Within GGA-PBEsol, Ba4Tl3InAs4 (Cm) is found to have a theoretical VBM–CBM gap of 0.8 eV.
Within HSE, PtAl5 (P-3m1) (on the lattice of NiAl5) is found to have a theoretical VBM–CBM gap of 0.0 eV.
Within HISS, Sn4CuPd2 (R-3m) (at 4 GPa) is found to have a theoretical VBM–CBM gap of 0.0 eV.
Co2RhNi3Cd6 (Immm) (on the lattice of Co2RhNi3Zn6) was studied in HSE, where its theoretical VBM–CBM gap equals 0.0 eV.